Calculated properties

When SrTi2O5 (C2) is calculated with r2SCAN, the strongest Raman line is 554 cm-1, the strongest Raman line percent of area is 8, the strongest Raman line efficiency is 370 ×10⁻⁹ per cm per sr, the total Raman efficiency is 4400 ×10⁻⁹ per cm per sr and the mean electronic permittivity is 4.78.

We ran HSE06 + spin-orbit coupling on mobile electrons in BaCuN (C2/c) and found that its Seebeck coefficient at 900 K (doping 1e+18 per cm³) is -295 μV/K, its Seebeck coefficient at 900 K (doping 1e+19 per cm³) is -284 μV/K and its Seebeck coefficient at 900 K (doping 1e+20 per cm³) is -127 μV/K.

We ran r2SCAN on AgRu2(P2O7)2 (P-1) (remark: may be too low, without LO-TO splitting) and found that its highest phonon frequency is 1146 cm-1.

We ran r²SCAN+U on LaCoO3 (R-3c) and found that its highest phonon frequency is 688 cm-1, its mean phonon frequency is 325 cm-1, its Debye temperature of the mean phonon frequency is 623 K, its widest phonon gap is 74 cm-1, its zero point energy is 60.4 meV/atom and its isochoric specific heat at 298 K is 0.405 J/(g K). Measurements on LaCoO3 (R-3c) find a Debye temperature of 480 K.

When TeO3 (C2/m) (at 600 K) is calculated with r²SCAN+rVV10, the median free path (heat carriers) is 56 nm, the median speed (heat carriers) is 4.6 km/s and the median lifetime (heat carriers) is 15 ps.

When Y3In5O12 (Ia-3d) (at 300 K) is calculated with r2SCAN, the frequency below which heat is carried (50%) is 42 cm-1 and the frequency below which heat is carried (90%) is 135 cm-1.

When Fe12O13 (P1) (at 600 K) is calculated with r²SCAN+U, the lattice thermal conductivity (a) is 2.6 W/(m K), the lattice thermal conductivity (b) is 2.5 W/(m K) and the lattice thermal conductivity (c) is 2.4 W/(m K).

When Cu2CdSiS4 (I-42m) is calculated with r2SCAN, the rms displacement at 298 K (S, c) is 0.095 Å and the rms displacement at 298 K (S, perpendicular to c) is 0.094 Å.